DFT results

gaseous BiH2(NEtMe) / PBE0-D3(BJ) / shortest Bi-H bond in the coordination sphere of the central atom 1.788 Å / longest Bi–H distance from central atom to ligand 1.810 Å / interatomic distance between the central bismuth atom and the nitrogen atom of the ligand 2.153 Å / IAO charge on the central Bi 0.57 e / Bader charge of the central Bi atom 1.06 e